When GaScCu2O4 (space group P-31m) is calculated with WC, the effective mass of electrons is 0.58 m_0.